Formula	Symmetry	Case	Functional	Remark	Result
a-Si3N4 with F and NH (rearranged structure)	-	recoil ejection of SiF from the surface, kick along the outward normal to the group SiF as a whole, which has 3 Si-N bonds to the surface and whose Si lies 1.49 Å below the highest atom, 1.16 nm² cell at 0 K, one trajectory after a recoil of 16.52 eV	r2SCAN molecular dynamics	a learned potential made the glass	largest substrate-atom displacement u_max at the instant the emitted SiF gets clear 0.77 Å
Si-Ge bond oxidation in an aqueous medium with H2O2 as the oxidizing agent (SiGe represented by a SiHF2-GeH3 cluster)	-	3 further explicit waters, etchant at 1 mol/L, multistep oxidation	B3LYP-D4/C-PCM	this method missed its lab check; ωB97M-V's barriers for Ge and SiGe are far above those from measured etch rates	free energy rise between the two structures that determine the ωB97M-V barrier (25 °C) 52.7 kJ mol⁻¹
wurtzite GaN with Lu on 16.7% of the cation sites	-	(0001) film at 0% biaxial strain, one quasi-random Ga40Lu8N48 cell	PBEsol	the same calculation in r2SCAN+rVV10 missed its lab check	electronic dielectric constant in the basal plane 6.13; electronic dielectric constant along [0001] 6.31
gaseous Rh(hfac)(C2H4)2	-	name: bis(ethylene)(hexafluoroacetylacetonato)rhodium	ωB97X-D3(BJ)	-	Rh–O distance (center to ligand) 2.067 Å; Rh–C distance (center to ligand) 2.109 Å; C2H4-Rh-C2H4 angle 97 degrees; smallest C2H4-Rh-O angle 87 degrees; largest C2H4-Rh-O angle 176 degrees; O–Rh–O angle 90 °
gas-phase reaction Ga(NEtMe) → Ga + NEtMe	-	-	a collision-limit estimate on r2SCAN-D4//PBE0-D3(BJ)	not checked against measurements	upper limit of log10 k∞ (k∞ in s⁻¹) at 200 °C -15.2; upper limit of log10 k∞ (k∞ in s⁻¹) at 300 °C -9.6; upper limit of log10 k∞ (k∞ in s⁻¹) at 400 °C -5.7
otherwise hydrogen-saturated 2×1 silicon (001) surface	-	band of the Si-H stretch of SiH bonded to Cl and two Si (one mode per cell) at the reacting site before the step Cl* + H* → HCl(g) (with both atoms from the first of two neighbouring top atoms that aren't dimerised (SiH-Cl and GeH-H); each site atom also has an outer H), 2.4 nm² cell	PBEsol	not checked against measurements	infrared band strength per cell for out-of-plane polarisation 0.0 km/mol
a-InGaZnO4 model prepared by cooling at 3 K/ps	-	O atom (bonded to 2 In, 1 Ga and 1 Zn; 2.55 Å from the defect) at an O vacancy holding two H (charge 0; as two H on metals; the missing O was bonded to 3 In and 1 Zn; nearest metals Zn at 1.9 Å, In at 2.2 Å, In at 2.2 Å, In at 2.3 Å and Ga at 3.1 Å)	LAK on r2SCAN geometries	such values missed their lab check; a learned potential made the glass	¹⁷O NMR quadrupolar coupling parameter C_Q -2.00 MHz
amorphous oxide of Ga and Zn in the atomic ratio 2:1	-	Ga atom (bonded to 4 O; 3.02 Å from the defect) at an O vacancy (charge +2; the missing O was bonded to 2 Ga and 1 Zn; nearest metals Zn at 2.6 Å, Ga at 2.9 Å, Ga at 3.0 Å, Ga at 3.1 Å and Ga at 3.2 Å)	r²SCAN	such values missed their lab check; a learned potential made the glass	gallium-71 quadrupolar coupling C_Q 22.6 MHz; ηQ 0.59
α-cristobalite SiO2(101) with 4.9 single silanols per nm²	-	etch step (*NH)SiF3 + HF(g) + H2O(g) → *NH2 + H2O(g) + SiF4(g) (HF breaking the last Si-N back bond, with H2O as the proton's relay), 1.63 nm² cell	HSE06-D3(BJ)//r2SCAN+rVV10 with a ωB97M-V cluster correction	not checked against measurements	pre-reaction coadsorption energy of the two molecules (negative values indicate binding) -1.22 eV; E_rxn (non-interacting products minus non-interacting reactants) -0.58 eV; reaction energy from separated reactants to adsorbed products -1.32 eV; energy cost of releasing both volatile products from the surface into the gas phase 0.73 eV
gaseous BCl3(OMe2)	-	name: trichloro(dimethyl ether)boron	PBE0-D3(BJ)//ωB97X-D3(BJ)	not checked against measurements; not a one-electron transition, so may not be a spectrum's first strong band	VDE of the anion (dissociated into weakly bound fragments) 5.13 eV
monoclinic (P21/c) ZrO2 with La on 6.25% of the cation sites and compensating vacancies on 1.56% of the O sites, with the dopants filling adjacent cation planes in turn, normal to the polar phase's b axis	-	stress-free, Zr30La2O63 cell	PBEsol	not checked against measurements	mean optical dielectric constant 5.28
Si-terminated CoSi2(111) surface with one Si atom at 6.1 Å depth replaced by H	-	H sits at the side of the vacancy, whose formation is included	rev-vdW-DF2	this method missed its lab check on pure metals; the thin clean slab is slightly more stable with its upper planes slid	substitution energy (H taken from gaseous ½ H2, Si returned to solid Si) 2.14 eV
ferroelectric orthorhombic hafnia	-	Al(Hf) defect, in the growth that favours it most, with chemical potentials relative to the elements of -6.62 eV for Al and -9.15 eV for Hf	r2SCAN with HSE06 band edges	not checked against measurements	formation energy at the VBM for charge state +1 1.58 eV; formation energy at the VBM for charge state 0 2.76 eV; formation energy at the VBM for charge state -1 3.81 eV; formation energy with the Fermi level at midgap 0.77 eV
Ti3Rh2In3	P-62m	r2SCAN structure	r2SCAN + SOC + Boltzmann transport with a constant mean free path	the same calculation in r2SCAN missed its lab check; a component's sign depends on the scattering that is assumed; so anisotropic that a polycrystal's value can lie far from the mean	weak-field ordinary Hall coefficient at 295 K with the magnetic field along the a axis -1.96 ×10⁻¹⁰ m³/C; ordinary Hall coefficient R0 in the low-field limit (T = 295 K, H ∥ c, negative for electrons) -25.2 ×10⁻¹⁰ m³/C; ordinary Hall coefficient R0 in the weak-field limit at 295 K, averaged over directions (negative for electron-like carriers) -9.71 ×10⁻¹⁰ m³/C
intermetallic LuPdGa	Pnma, #62	r2SCAN structure, axes b < a < c	LAK + Boltzmann transport with a constant mean free path	the same calculation in r2SCAN missed its lab check; a component's sign depends on the scattering that is assumed; may not be converged; so anisotropic that a polycrystal's value can lie far from the mean	weak-field ordinary Hall coefficient at 295 K with the magnetic field along the a axis 0.832 ×10⁻¹⁰ m³/C; initial slope dρ_H/dB of the ordinary Hall resistivity for B ∥ b at 295 K (negative if electron-like) 0.047 ×10⁻¹⁰ m³/C; ordinary Hall coefficient R0 in the low-field limit (T = 295 K, H ∥ c, negative for electrons) -0.426 ×10⁻¹⁰ m³/C; ordinary Hall coefficient R0 in the weak-field limit at 295 K, averaged over directions (negative for electron-like carriers) 0.151 ×10⁻¹⁰ m³/C
beta-Ga2O3	C2/m	Zr on Ga's site, octahedral Ga site, charge +1	PBEsol (partly with r2SCAN force constants) + T-matrix	not checked against measurements; the defect's scattering is probably a little low; a weak resonance can come from the cell's size	frequency of resonant phonon scattering 2.6 THz